Simulation summary

At the rev-vdW-DF2 level, the transition state for diffusion of O into the Al-terminated γ-TiAl(110) surface (indices of the four-atom cell, 1.5 O atoms/nm², between its most stable site up to 2.15 Å deep and that 2.15 to 5 Å deep) shows a frozen-host vibration frequency of the oxygen atom for the softer of its two modes transverse to the path of 402 1/cm and an O vibrational frequency (higher of two transverse modes, frozen lattice) of 418 1/cm.

According to rev-vdW-DF2, atomic O on the Si-terminated tetragonal WSi2(112) surface (weakest-bound O at 9.7 atoms/nm² (8/cell), most stable site, others still adsorbed) (remark: the layer reconstructs the surface, and other reconstructions may be lower) has a vibrational wavenumber of O in the frozen host (lowest of its three modes) of 252 1/cm, a second lowest of the three O normal-mode frequencies in a rigid host of 585 1/cm and a largest of the three oxygen vibration frequencies in the rigid-lattice approximation of 637 1/cm.

According to DFT (r2SCAN), an extra O atom in amorphous W36Si14N50 (in one cell, at the most stable site, with nearby atoms Si 1.60, Si 1.65, W 2.65 Å away) (remark: a learned potential made the glass) has a vibrational frequency ν$_{min}$ of O (lowest of 3 modes, fixed host) of 270 1/cm, a middle of the three O normal-mode frequencies in a rigid host of 495 1/cm and a highest of the three local vibrational mode (LVM) frequencies of O in the frozen host of 965 1/cm.

According to DFT (r2SCAN), an excess oxygen atom in a-TiN (in one cell, at the highest saddle of the easiest endless path, with nearby atoms Ti 1.90, Ti 1.95, Ti 1.97, Ti 2.13 Å away) (remark: a learned potential made the glass; no mode is imaginary here, as the unstable one also moves the host) has a vibrational frequency ν$_{min}$ of O (lowest of 3 modes, fixed host) of 397 1/cm, a middle of the three O normal-mode frequencies in a rigid host of 541 1/cm and a highest of the three local vibrational mode (LVM) frequencies of O in the frozen host of 709 1/cm.

At the rev-vdW-DF2 level, subsurface interstitial O under the Si-terminated Mo3Si(110) surface (1.5 O atoms/nm², most stable site up to 2.15 Å deep) shows a vibrational wavenumber of O in the frozen host (lowest of its three modes) of 338 1/cm, a second lowest of the three O normal-mode frequencies in a rigid host of 372 1/cm and a largest of the three oxygen vibration frequencies in the rigid-lattice approximation of 710 1/cm.

At the DFT (r2SCAN) level, an excess oxygen atom in a-Ti$_{37}$Al$_{27}$C$_{36}$ (single cell, lowest-energy site, Al neighbors at 1.75, 1.77 and 1.83 Å) (remark: a learned potential made the glass) shows a vibrational frequency ν$_{min}$ of O (lowest of 3 modes, fixed host) of 223 1/cm, a middle of the three O normal-mode frequencies in a rigid host of 545 1/cm and a highest of the three local vibrational mode (LVM) frequencies of O in the frozen host of 735 1/cm.

According to rev-vdW-DF2, Al-terminated θ-CuAl$_{2}$(001) with subsurface interstitial O (O coverage 9.6 atoms/nm² (7 per cell), most weakly bound atom at its most stable site 2.15–5 Å below the surface, the rest staying adsorbed) (remark: the layer reconstructs the surface, and other reconstructions may be lower; a whole plane shifted sideways, so it may depend on the slab's size) has a vibrational wavenumber of O in the frozen host (lowest of its three modes) of 349 1/cm, a second lowest of the three O normal-mode frequencies in a rigid host of 401 1/cm and a largest of the three oxygen vibration frequencies in the rigid-lattice approximation of 506 1/cm.

At the rev-vdW-DF2 level, interstitial oxygen just below the copper (110) surface (1.8 × 10¹⁴ O atoms/cm², most stable position down to a depth of 2.15 Å) shows a vibrational wavenumber of O in the frozen host (lowest of its three modes) of 289 1/cm, a second lowest of the three O normal-mode frequencies in a rigid host of 341 1/cm and a largest of the three oxygen vibration frequencies in the rigid-lattice approximation of 430 1/cm.

At the rev-vdW-DF2 level, oxygen interstitial in the subsurface region of NiSi$_{2}$(111) (Si-terminated) (O coverage 5.9 atoms/nm² (3 per cell), most weakly bound atom at its most stable site 2.58–5.16 Å below the surface, the rest staying adsorbed) (remark: the layer reconstructs the surface, and other reconstructions may be lower) shows a vibrational wavenumber of O in the frozen host (lowest of its three modes) of 189 1/cm, a second lowest of the three O normal-mode frequencies in a rigid host of 599 1/cm and a largest of the three oxygen vibration frequencies in the rigid-lattice approximation of 727 1/cm.

According to DFT (r2SCAN), an excess oxygen atom in a-W$_{2}$C (single-cell value, site of lowest energy, neighbors W (2.04 Å), W (2.07 Å), W (2.09 Å), W (2.10 Å)) (remark: a learned potential made the glass) has a vibrational frequency ν$_{min}$ of O (lowest of 3 modes, fixed host) of 427 1/cm, a middle of the three O normal-mode frequencies in a rigid host of 580 1/cm and a highest of the three local vibrational mode (LVM) frequencies of O in the frozen host of 623 1/cm.

At the rev-vdW-DF2 level, the transition state for O diffusion into Al-terminated Al$_{3}$Ti(110) (1.4 × 10¹⁴ O atoms/cm², between the preferred adsorption site and the preferred site up to 2.15 Å below the surface) shows a frozen-host vibration frequency of the oxygen atom for the softer of its two modes transverse to the path of 412 1/cm and an O vibrational frequency (higher of two transverse modes, frozen lattice) of 556 1/cm.

At the rev-vdW-DF2 level, atomic O on the Si-terminated TaSi2(10-12) surface (1.0 O atoms/nm², most stable site) shows a vibrational wavenumber of O in the frozen host (lowest of its three modes) of 307 1/cm, a second lowest of the three O normal-mode frequencies in a rigid host of 371 1/cm and a largest of the three oxygen vibration frequencies in the rigid-lattice approximation of 525 1/cm.

According to DFT (r2SCAN), an excess oxygen atom in a-WN (single-cell value, site of lowest energy, neighbors W (1.99 Å), W (2.11 Å), W (2.17 Å), W (2.18 Å)) (remark: a learned potential made the glass) has a vibrational frequency ν$_{min}$ of O (lowest of 3 modes, fixed host) of 397 1/cm, a middle of the three O normal-mode frequencies in a rigid host of 508 1/cm and a highest of the three local vibrational mode (LVM) frequencies of O in the frozen host of 628 1/cm.

At the DFT (r2SCAN) level, an excess oxygen atom in a-Mo$_{2}$C (in one cell, at the highest saddle of the easiest endless path, with nearby atoms Mo 2.01, Mo 2.09, Mo 2.11, Mo 2.25, C 2.29, Mo 2.48 Å away) (remark: a learned potential made the glass; no mode is imaginary here, as the unstable one also moves the host) shows a vibrational frequency ν$_{min}$ of O (lowest of 3 modes, fixed host) of 27 1/cm, a middle of the three O normal-mode frequencies in a rigid host of 502 1/cm and a highest of the three local vibrational mode (LVM) frequencies of O in the frozen host of 616 1/cm.

At the rev-vdW-DF2 level, an adsorbed O atom on NiAl(110) with mixed Al–Ni termination (lowest-energy site at a coverage of 1.4 O/nm²) shows a vibrational wavenumber of O in the frozen host (lowest of its three modes) of 295 1/cm, a second lowest of the three O normal-mode frequencies in a rigid host of 447 1/cm and a largest of the three oxygen vibration frequencies in the rigid-lattice approximation of 507 1/cm.

According to rev-vdW-DF2, an adsorbed O atom on NiSi(111) with mixed Ni–Si termination (axes b < a < c, the most weakly bound atom of an adsorbed layer of 5.2 O atoms/nm² (4 per cell), with the others left on the surface, most stable site) (remark: the layer reconstructs the surface, and other reconstructions may be lower) has a vibrational wavenumber of O in the frozen host (lowest of its three modes) of 271 1/cm, a second lowest of the three O normal-mode frequencies in a rigid host of 370 1/cm and a largest of the three oxygen vibration frequencies in the rigid-lattice approximation of 761 1/cm.